LiMgPd4Sn2 (space group R-3m) / r2SCAN meta-GGA / CIELAB lightness L*: 77 / CIELAB a* (+ red, − green): 12 / yellowness (b*): 38 / C*ab: 40
Ag2In2GeSe6 (space group Cc) / r2SCAN+rVV10 / mean atoms-in-molecules (AIM) basin volume for Ag: 22.7 Å3 / mean atoms-in-molecules (AIM) basin volume for In: 20.1 Å3 / mean atoms-in-molecules (AIM) basin volume for Ge: 14.5 Å3 / mean atoms-in-molecules (AIM) basin volume for Se: 31.1 Å3
Ti6SiTe2 (space group P-62m) / r2SCAN meta-GGA / unscreened Drude plasma energy: 1.43 eV / minimum unscreened ħω_p over polarizations: 1.23 eV / lowest plasmon energy: 18.54 eV / quasi-static Q_LSPR (−ε1/ε2) at 633 nm: 0.15 / solar absorptance at zero transmittance: 43 % / T_vis of a 10 nm film: 24 %
ScNb2Ga4 (space group I4/mmm) / r2SCAN meta-GGA / mean interband ε″ (800–2500 nm): 29
Mg3Pt12In (space group P4/mmm) / r2SCAN meta-GGA / mean atoms-in-molecules (AIM) basin volume for Mg: 4.9 Å3 / mean atoms-in-molecules (AIM) basin volume for Pt: 18.3 Å3 / mean atoms-in-molecules (AIM) basin volume for In: 12.7 Å3
IrPt4 (space group R-3m) / r2SCAN meta-GGA / N(EF) with SOC: 1.55 per eV per atom / cohesion energy calculated with SO coupling: 5.36 eV atom⁻¹
NiIr2F9 (space group P321), 193Ir Mössbauer effect / r2SCAN meta-GGA / isomer shift at Ir nuclei with respect to a metallic Ir absorber: -2.57 mm/s
SrRhAs2 (space group Cmcm) / r2SCAN meta-GGA / enthalpy of formation: -0.91 eV atom⁻¹
base-centered orthorhombic (BCO) nitinol / r2SCAN meta-GGA / Ti–Ni nearest-neighbor distance: 2.52 Å
NdBiO4 (space group P2/c) / r2SCAN meta-GGA / mean Bader charge on neodymium atoms: 2.28 e / mean Bader charge on bismuth atoms: 2.55 e / mean Bader charge on oxygen atoms: -1.21 e
Rb2Hg3UBr6 (space group C2/m) / r2SCAN+rVV10 / magnetic moment: 0.17 μB/atom
SrB2C2 (space group I4/mcm) / r2SCAN meta-GGA / elastic stiffness constant C11: 381 GPa / elastic stiffness constant C12: 194 GPa / elastic stiffness constant C13: 23.1 GPa / elastic stiffness constant C33: 162 GPa / elastic stiffness constant C44: 61.3 GPa / elastic stiffness constant C66: 205 GPa